Simulation summary

orthorhombic SrCaSnN(010) (space group Cmcm, no. 63) (Sn termination above Sn) was studied in r2SCAN meta-GGA, where its E$_{vac}$ − E$_{F}$ equals 4.7 eV.
Platinum in an interstitial position ($\mathrm{Pt_{i}}$) in cubic yttrium(III) oxide was studied in HSE06 hybrid DFT (remark: further charges may be stable), where its E(+4/+3) - E$_{VBM}$ equals 1.44 eV, its E$_{CBM}$ - E(+4/+3) equals 4.21 eV, its E(+3/+2) - E$_{VBM}$ equals 1.47 eV, its E$_{CBM}$ - E(+3/+2) equals 4.19 eV, its E(+2/0) - E$_{VBM}$ equals 2.41 eV and its E$_{CBM}$ - E(+2/0) equals 3.24 eV.
Within HSE06 hybrid DFT, rhombohedral MgSc$_{2}$SnO$_{6}$(11-20) (space group R3, no. 146) (O termination above 2 O, from the bulk band edges) is found to have an ionization potential of 8.3 eV.
Within r2SCAN meta-GGA, a neutral ruthenium-site vacancy ($\mathrm{V_{Ru}}$) in orthorhombic URuB$_{4}$ (space group Cmmm, no. 65) (in the ruthenium-rich limit) is found to have a defect formation energy (no ionic relaxation) of 2.43 eV and a net moment change of 0.5 Bohr magnetons.